NbVRu2 (P4/mmm), (110) surface, 4.1 Å film by LDA (remark: doubtful: it includes the strain energy of another functional's geometry) => surface energy γ 3.11 J/m²
Ti3TaIn2C2 (P3m1), (11-20) surface, 6.2 Å film by r²SCAN+SOC (remark: doubtful: it includes the strain energy of another functional's geometry) => surface energy γ 2.34 J/m²
BaLa₄(101) surface (I4/mmm), 7.3 Å thin film by HSEsol (remark: doubtful: it includes the strain energy of another functional's geometry) => surface energy γ 0.72 J/m²
LaZnSi (P63/mmc), (11-20) surface, 4.2 Å film by SevenNet-l3i5 (machine-learned potential) => surface energy γ 0.99 J/m²
Sr₃SSe₂(010) surface (Immm), 6.1 Å thin film by HSE06 => surface energy γ 0.36 J/m²
AuZn5 (P21/m), (010) surface, 4.0 Å film by GGA-PBEsol => surface energy γ 1.12 J/m²
InSnSb (P3m1), (11-20) surface, 10.7 Å film by SevenNet-l3i5 (machine-learned potential) => surface energy γ 0.31 J/m²
Co2Ge (Pnma), (100) surface, 9.9 Å film by GGA-PBEsol => surface energy γ 2.03 J/m²
TiMoSi₄(100) surface (C2/m), 13.5 Å thin film by r²SCAN-L (remark: doubtful: it includes the strain energy of another functional's geometry) => surface energy γ 1.20 J/m²
Ti3Fe2Pd (P4/mmm), (110) surface, 10.1 Å film by r²SCAN+rVV10 => surface energy γ 2.59 J/m²
MgRuGa(110) surface (I4mm), 9.0 Å thin film by LDA (remark: doubtful: it includes the strain energy of another functional's geometry) => surface energy γ 1.72 J/m²
Ta₄VMn₅(101) surface (P4/mmm), 8.8 Å thin film by PET-OMat-S (machine-learned potential) => surface energy γ 3.15 J/m²
Zr₃Pt₃ZnAl₂(010) surface (Amm2), 18.3 Å thin film by PET-OMat-S (machine-learned potential) => surface energy γ 1.87 J/m²
perovskite BiInO₃(010) surface (Pna2₁), 11.3 Å thin film by r²SCAN => surface energy γ 0.96 J/m²
Ta₂Ru₅As(100) surface (Pbam), 5.4 Å thin film by r²SCAN => surface energy γ 2.67 J/m²
Tl₅BiSe₄(100) surface (C2/m), 8.4 Å thin film by r²SCAN => surface energy γ 0.12 J/m²
BaPdP(112̄0) surface (P6̄m2), 4.2 Å thin film by HSE06 (remark: doubtful: it includes the strain energy of another functional's geometry) => surface energy γ 0.77 J/m²
AcZnAsO(101) surface (P4/nmm), 7.6 Å thin film by r²SCAN => surface energy γ 0.81 J/m²
BaTeSe₂(001) surface (C2/c), 14.4 Å thin film by HSE06 (remark: doubtful: it includes the strain energy of another functional's geometry) => surface energy γ 0.14 J/m²
YZn2Sn2 (Cmcm), (001) surface, 6.5 Å film by PET-OMat-S (machine-learned potential) => surface energy γ 0.80 J/m²
YbAl2Ge2 (P-3m1), (0001) surface, 20.2 Å film by HSE06 (remark: doubtful: it includes the strain energy of another functional's geometry) => surface energy γ 0.85 J/m²
ScTe (P4/nmm), (110) surface, 8.4 Å film by r²SCAN => surface energy γ 0.43 J/m²
Zr₆AuAg(100) surface (I4/mmm), 9.0 Å thin film by EAM (force field) => surface energy γ 1.32 J/m²
Ti₂MoAu(110) surface (P4/mmm), 11.3 Å thin film by HSEsol (remark: doubtful: it includes the strain energy of another functional's geometry) => surface energy γ 2.25 J/m²
TaRu₃Si₂(101) surface (P4/mmm), 11.1 Å thin film by GGA-PBEsol => surface energy γ 2.89 J/m²
YNb₂Ru₃(110) surface (P4/mmm), 4.4 Å thin film by r²SCAN+SOC (remark: doubtful: it includes the strain energy of another functional's geometry) => surface energy γ 1.86 J/m²
SrPd₄In₆(100) surface (I4̄2m), 10.5 Å thin film by GGA-PBEsol => surface energy γ 1.23 J/m²
Co(112̄0) surface (P6/mmm), 9.7 Å thin film by HSE06 (remark: doubtful: it includes the strain energy of another functional's geometry) => surface energy γ 1.07 J/m² [experiment: Co (phase not stated): mean surface energy = 2.282 J/m² (high temperature, printed temperature unit doubtful)]
ordered Cd₀.₇₅Zn₀.₂₅S₀.₂₅Te₀.₇₅(112̄0) surface (R3m), 6.6 Å thin film by MACE-MPA-0 (machine-learned potential) => surface energy γ 0.19 J/m²
Ti₃VC₃(001) surface (Cmcm), 6.5 Å thin film by LDA (remark: doubtful: it includes the strain energy of another functional's geometry) => surface energy γ 2.16 J/m²
Sc₃HfC₂S₂(112̄0) surface (P3m1), 5.1 Å thin film by PET-OMat-S (machine-learned potential) => surface energy γ 1.90 J/m²
Zr₅Mo(110) surface (P4/mmm), 9.3 Å thin film by GGA-PBEsol => surface energy γ 1.67 J/m²